Q: What does optB88-vdW//rev-vdW-DF2 give for the cleavage of adsorbed CH3OH into adsorbed CH3O and one H adatom on the Si-terminated (021) face of TiSi2 in the C49 structure (lattice constants ordered a < c < b) (remark: not checked against measurements)?
A: The ΔE_rxn (species adsorbed separately) is -1.50 eV.

Q: What does r²SCAN+rVV10 give for the reaction W(CO)6 → WC6O6* (in which the surface's Si-N bond parts) on amorphous Si3N4 with 4.3 NH2 and 4.3 NH per 100 Å² of surface (1.16 nm² cell) (remark: not checked against measurements; its edge-sharing tetrahedra may be unusually reactive; one patch of a glass that a learned potential made; the slab has a lower form)?
A: The E(adsorbed products) − E(separated reactants) is -1.10 eV.

Q: What does rev-vdW-DF2//r²SCAN+rVV10 give for the reaction BuSH → SBu* + H* (by S-H scission, opening one of the surface's Si-Si bonds; BuSH = butanethiol) on Si(110), with one H on each top Si atom (1.25 nm² cell) (remark: not checked against measurements)?
A: The E(adsorbed products) − E(separated reactants) is -0.25 eV.

Task: estimate the rev-vdW-DF2 result for the surface reaction TiHI3* + H* → TiI3* + H2* on the Al-terminated Al3Ti(110) surface (remark: this method puts whole depositions too far uphill).
Answer: ΔE_rxn (species adsorbed separately) 0.52 eV

Task: estimate the rev-vdW-DF2 result for the reaction SiF* + H* → HF* + Si* on Ru/Si-terminated CsCl-type RuSi(110) (remark: not checked against measurements).
Answer: ΔE_rxn (species adsorbed separately) 1.78 eV

Task: estimate the rev-vdW-DF2 result for dissociation of adsorbed Co(cyclo[C(CHCH3)CHCHCHCH]) into Co* and cyclo[C(CHCH3)CHCHCHCH]* on Co(0001) (remark: this method puts whole depositions too far uphill).
Answer: ΔE_rxn (species adsorbed separately) -0.12 eV

Q: What does optB88-vdW//rev-vdW-DF2 give for O3* → O2* + O* on Rh(111) already carrying 6.0 × 10¹⁴ Cl adatoms/cm² (1.01 nm² cell) (remark: not checked against measurements; an adsorbed state may be short-lived; it may split as it lands)?
A: The ΔE_rxn (species adsorbed separately) is -2.08 eV.

Task: estimate the r²SCAN on r²SCAN+rVV10 geometries result for the reaction Si-C + H2S → Si-SH + H-C of one molecule with one Si-C bond in a-SiCN:H with 39 at.% H (modeled as Si36N22C28H54) (lowest found in a search over such bonds) (remark: the same calculation in r2SCAN+rVV10 missed its lab check on reaction energies; the glass is a bond-switching model).
Answer: energy change on reaction, starting from the free gas and the gas-free glass (negative when favoured) -1.42 eV